DFT results

Task: estimate the rev-vdW-DF2 result for the reaction TiBr4* + SiH3* → TiBr3* + SiH3Br* on Si-terminated C49-TiSi2(021) (axes a < c < b) (remark: the barrier may be too low, as DFT didn't follow the whole path; DFT didn't follow the whole path).
Answer: transition-state Ti–Br bond length for the bond being broken 4.71 angstrom, length of the forming Br-Si bond in the transition state 2.51 angstrom, absolute value of the transition-state imaginary frequency, frozen slab 32 1/cm, net Bader charge of the adsorbate at the transition state -0.58 e and zero-point energy correction to the forward activation energy -0.06 eV

Q: What does rev-vdW-DF2 give for Ti(NH₃)Br₄(ads) → Ti(NH₃)Br₃(ads) + Br(ads) on TiN(100) with mixed N/Ti termination?
A: The transition-state Ti–Br bond length for the bond being broken is 3.84 angstrom, the absolute value of the transition-state imaginary frequency, frozen slab is 40 1/cm, the net Bader charge of the adsorbate at the transition state is -0.86 e and the zero-point energy correction to the forward activation energy is -0.01 eV.

Task: estimate the rev-vdW-DF2 result for the surface reaction Al(N(CH₃)₂)2(ads) + TiBr₄(ads) → Al(N(CH₃)₂)2Br(ads) + TiBr₃(ads) on Al-terminated γ-TiAl(110) (remark: the program warned about an electronic state; close to its periodic image, so may depend on the cell's size).
Answer: transition-state Ti–Br bond length for the bond being broken 3.77 angstrom, length of the forming Al-Br bond in the transition state 3.16 angstrom, absolute value of the transition-state imaginary frequency, frozen slab 51 1/cm, net Bader charge of the adsorbate at the transition state -2.37 e and zero-point energy correction to the forward activation energy 0.01 eV

Task: estimate the rev-vdW-DF2 result for the reaction of adsorbed TiBr₂ with adsorbed H to form adsorbed TiBr and HBr on the Si-terminated (210) surface of TiSi (lattice constants b < c < a) (remark: the saddle is mainly another motion than the bond's breaking).
Answer: transition-state Ti–Br bond length for the bond being broken 4.88 angstrom, length of the forming Br-H bond in the transition state 1.46 angstrom, absolute value of the transition-state imaginary frequency, frozen slab 298 1/cm, net Bader charge of the adsorbate at the transition state 0.31 e and zero-point energy correction to the forward activation energy -0.04 eV

Task: estimate the rev-vdW-DF2 result for the elementary step TiBr₄* + AlCl₂* → AlBrCl₂* + TiBr₃* on Al-terminated Al₃Ti(110).
Answer: transition-state Ti–Br bond length for the bond being broken 3.25 angstrom, length of the forming Br-Al bond in the transition state 2.53 angstrom, absolute value of the transition-state imaginary frequency, frozen slab 35 1/cm, net Bader charge of the adsorbate at the transition state -2.13 e and zero-point energy correction to the forward activation energy -0.01 eV